Calculated properties

r²SCAN predicts that HfZr2O [Cmmm, #65] has a density of 8.950 g/cm³, a mean distance to the nearest neighbour of 2.277 Å, a lattice constant a of 4.899 Å, a lattice constant b of 8.971 Å, a lattice constant c of 3.183 Å and a mean distance from the Zr site to its 2 nearest neighbours of 2.219 Å.
HSE06 gives TaNiGa [F-43m] (+2% biaxial strain in the (001) plane) a density of 10.85 g/cm³, a mean distance to the nearest neighbour of 2.488 Å, a shortest distance from Ga to its first shell of neighbours of 2.488 Å, a longest distance from Ga to its first shell of neighbours of 2.488 Å and a strain normal to the (001) plane of -1.460 %.